r2SCAN+rVV10 run on clean NiAl(110) surface, surface Ni atom (bonded to 6 Al and 4 Ni, and to Al of the adsorbate; 0.2 Å below the adsorbate-free surface's top heavy atom; one of 2 alike) beside intact adsorbed AlMe3, adsorbate coverage of 1.08 per nm² finished: shortest Ni-Al bond distance = 2.38 angstrom, longest Ni–Al bond length = 2.53 angstrom, min. Ni-Ni bond distance = 2.71 angstrom, maximum Ni–Ni bond length = 2.93 angstrom, nickel–aluminum bond distance to the adsorbate = 2.82 angstrom